ordered Zr0.5Ti0.5Pd (P4/mmm, tetragonal), (001)-plane biaxial strain: -0.5%
functional: DFT (r2SCAN)
unit-cell parameter a: 3.086 Å
unit-cell parameter c: 7.116 Å
density ρ: 8.624 g/cm3
average distance from each atom to its closest neighbor: 2.739 Å
shortest bond length from Zr to its first coordination sphere: 2.991 Å
longest Zr–neighbour distance in the first coordination sphere: 3.086 Å